Calculated properties

mono-H-terminated Si(111), one H per top-layer Si, etch step (*Si)3SiH + H2O(g) → (*Si)2SiH(OH) + *SiH (H2O breaking the Si-Si back bond), 1.15 nm² cell
functional: RPBE//r2SCAN+rVV10
remark: not checked against measurements
adsorption energy before reaction (negative if bound): 0.09 eV
reaction energy (from the separated reactants to the product): 0.64 eV

hydroxylated (101) surface of α-cristobalite SiO2, 4.9 OH nm⁻², all single silanols, reaction W(CO)6 → W(CO)5* + CO (neutral ligand's displacement), 1.63 nm² cell
functional: HSE06-D3(BJ)//r2SCAN+rVV10
remark: not checked against measurements
adsorption energy before reaction (negative if bound): -0.62 eV
reaction energy (from the separated reactants to the separated products): 0.51 eV
reaction energy (from the separated reactants to the adsorbed products, before desorption): 0.15 eV
desorption energy of the gaseous product: 0.37 eV